{"formula": "BeZn2STe2", "sg": "P63mc", "xc": "DFT (r2SCAN)", "lowest optical phonon at the zone centre (negative if imaginary) [cm⁻¹]": 30.77}
{"formula": "Mg6NPAs2", "sg": "Fm-3m", "xc": "DFT (PBEsol)", "formation energy [eV/atom]": -0.6}
{"formula": "TiVMoTe6", "sg": "Cm", "xc": "hybrid DFT (HSE06)", "theoretical band gap [eV]": 0.0}
{"formula": "Y2BiSbSe6", "sg": "Pm", "xc": "DFT (r2SCAN)", "electron effective mass [m_e]": 0.62}
{"formula": "CsRb4I4Cl", "sg": "Immm", "xc": "DFT (PBEsol)", "electron effective mass [m_e]": 0.34}
{"formula": "BaBi2O6", "sg": "P-31m", "xc": "DFT (r2SCAN)", "formation energy [eV/atom]": -1.5}
{"formula": "NiCuBi2", "sg": "P-3m1", "xc": "DFT (r2SCAN)", "density of states within about 0.2 eV of the Fermi level [states/eV per atom]": 0.392, "mean Fermi velocity [10⁵ m/s]": 7.441}
{"formula": "CaMg", "sg": "Pm-3m", "xc": "r²SCAN+rVV10", "theoretical band gap [eV]": 0.0}
{"formula": "CuAgCdSiS2Te2", "sg": "C2", "xc": "DFT-LDA", "remark": "doubtful: the gap is so narrow that the bands may be inverted", "electron effective mass [m_e]": 0.12}
{"formula": "TiSnSe2Te2", "sg": "C2/m", "case": "lattice parameters set to HfSnSe2Te2 values", "xc": "optB88-vdW", "theoretical band gap [eV]": 0.0}
{"formula": "TiVMoIr", "sg": "F-43m", "xc": "PET-OMat-S (machine-learned potential)", "remark": "without LO-TO splitting", "highest zone-center phonon [cm-1]": 270}
{"formula": "KNaTiF6", "sg": "P312", "case": "+2% equibiaxial strain in (10-10)", "xc": "DFT (PBEsol)", "energy relative to the unstrained cell [meV/atom]": 1.373, "mean in-plane stress, positive in tension [GPa]": 0.648}